Calculated properties

At the PBEsol on HSE06 geometries level, the Sc–B complex (Sc_Ga–B_Ga) in GaN (charge +1, spin 1/2, about Cs symmetry, nucleus: Ga with 4 N at 1.92 to 1.94 Å, 1.94 Å from the atom with the most spin, mean of 2 alike) shows a ⁶⁹Ga quadrupole coupling constant of 10.2 MHz and a Voronoi spin population of the atom of -0.001 electrons.

According to r2SCAN on HSE06 geometries, Mg on Ga's site next to Si on Ga's site in β-Ga2O3 (C2/m) (charge +1, spin 1/2, on the Ga site with 4 O at a mean 1.84 Å and the Ga site with 6 O at a mean 2.00 Å, about C1 symmetry, nucleus: Ga with 4 O at 1.82 to 1.86 Å, 3.27 Å from the atom with the most spin) has a ⁶⁹Ga quadrupole coupling constant of -22.8 MHz and a Voronoi spin population of the atom of -0.002 electrons.

At the r2SCAN on HSE06 geometries level, Os on the Ga site in ZnGaInO₄ (P2/m) (Ga and Zn ordered in rows, charge 0, spin 3/2, about Cs symmetry, nucleus: Ga with 5 O at 1.84 to 2.24 Å, 3.44 Å from the atom with the most spin, mean of 2 alike) shows a ⁶⁹Ga quadrupole coupling constant of 15.7 MHz and a Voronoi spin population of the atom of 0.016 electrons.

According to PBEsol on HSE06 geometries, Ga on Si's site next to Mg on Si's site in α-quartz SiO2 (P3221) (charge 0, spin 1/2, about C1 symmetry, nucleus: Ga with 4 O at 1.74 to 2.21 Å, part of the defect, 3.55 Å from the atom with the most spin) has a ⁶⁹Ga quadrupole coupling constant of 69.5 MHz and a Voronoi spin population of the atom of 0.000 electrons.